Calculated properties

crystal & space group & case & functional & remark & result \\
\hline
hexagonal KCrO2 (potassium chromium oxide) & P63/mmc & neutral chromium-site vacancy (V_Cr), 32-atom cell & r2SCAN meta-GGA & not the ground state & cell spin magnetic moment 18 μB; highest spin moment of any atom 2.615 μB \\
La5P4As & Immm & - & r2SCAN+SOC & doubtful: it includes the strain energy of another functional's geometry & heat of formation -1.83 eV per atom \\
(101) tetragonal Sr-Ni-Sn compound SrNi4Sn2 surface & I4/mcm & 10.9 Å film & HSE06 hybrid DFT & - & calculated bandgap energy 0.00 eV \\
(100) tetragonal V-Ru compound V7Ru surface & I4/mmm & 4.2 Å film & GGA-PBEsol & - & surface energy 2.94 J/m^2 \\
cubic Mo-Co-Ga compound MoCoGa & F-43m & substitutional nickel impurity at the cobalt site (Ni_Co), 1 in 8 & HSE06 hybrid DFT & - & calculated energy of the lowest unoccupied state relative to the highest occupied state 0.000 eV \\
monoclinic SnSe5 (tin selenide) & C2/m & free-standing 2D crystal, 4 layers & MACE-MPA-0+D3(BJ) (machine-learned potential) & - & cleavage energy 0.41 J/m^2 \\
Ti2InN & P63/mmc & Be substituting for In, 1 in 8 & HSE06 hybrid DFT & - & energy of substitution 0.78 eV \\
rhombohedral Pd2Te3 (palladium telluride) & R-3 & neutral nitrogen interstitial (N_i), 40-atom cell, Pd-rich & r2SCAN meta-GGA & doubtful & formation energy E_f 2.72 eV \\